When the (1 1 0) surface plane of stishovite (O$_{2}$Si) (t$_{film}$ = 11.8 Å) is calculated with LDA, the ionization energy is 8.28 eV. As measured, O2Si (amorphous) has an ionisation energy of 9.4 eV.
When a neutral native F interstitial ($\mathrm{F_{i}}$) in ReO3-type AlF$_{3}$ (32-atom supercell) is calculated with r2SCAN, the largest on-site spin moment is 0.732 μ_B.
When a neutral interstitial C atom ($\mathrm{C_{i}}$) in AsSb (#160) (32-atom supercell) is calculated with PBEsol, the N(E) within ~0.4 eV of E$_{F}$ is 0.285 states/eV per atom.
We ran r2SCAN on LiNiO$_{7}$P$_{2}$ (#5) and found that its a is 6.568 Å, its unit-cell edge length b is 7.896 Å and its cell parameter along the c axis is 4.442 Å.
We ran r2SCAN on the (001) surface of KF (Fm-3m) (8.1 Å film) and found that its ionization energy is 6.36 eV. As measured, KF (Fm-3m) has an ionisation energy of 10.44 eV (photoelectric threshold).
When a neutral vacancy on the Sn sublattice (VSn) in MoSn$_{2}$ (#180) (27-atom supercell) is calculated with LDA (remark: doubtful), the total spin magnetic moment of the cell is 0.433 μ_B and the largest on-site spin moment is 0.052 μ_B.
When Bi$_{3}$Cl$_{3}$Pb$_{2}$Sr$_{2}$ (#8) is calculated with LDA, the volume per atom is 31.3 Å3/atom.
We ran GFN1-xTB (tight binding) on neutral Se on the S site (SeS) in SSe$_{3}$W$_{2}$ (#2) (24-atom supercell) and found that its calculated largest eigenvalue gap in the neighborhood of the Fermi level is 1.338 eV and its calculated E$_{LUMO}$ − E$_{HOMO}$ is 1.338 eV.